Calculated properties

At the HISS level, a Si dangling bond (backed by three Si, a centre of the Pb family) near the interface of SiO2 on Si(111) (0.9 Å into the Si from interface 2) (remark: one site in one model; the same calculation in HSE06 failed its lab check) shows a thermodynamic charge-state transition energy (+1/0) from the top of the silicon valence band of 0.18 eV and a thermodynamic charge-state transition energy (0/-1) from the top of the silicon valence band of 1.27 eV.
According to DFT-HSE06, an O vacancy near the interface of HfO2 on SiO2 on Si(001) (within the amorphous HfO2 layer, at a distance of 4.5 Å from its first boundary with SiO2 (interface 2), site with 3 nearest-neighbor Hf) (remark: one site in one model; one charge is only metastable; the glass itself may hold the carrier; a nearby site is lower; a lower state of another sort isn't counted; not converged with the cell's size; a lower structure may be missing; this method missed its lab check) has a thermodynamic charge-state transition energy (+2/+1) from the top of the silicon valence band of 1.69 eV, an E_CBM(Si) − ε(+2/+1) of -0.57 eV, an ε(+2/+1) − E_VBM, a-SiO2 of 5.20 eV, a (+2/+1) charge transition level below the CBM of amorphous SiO2 of 2.28 eV, an ε(+2/+1) − E_VBM, a-HfO2 of 4.88 eV and a (+2/+1) charge transition level below the CBM of amorphous HfO2 of 0.67 eV.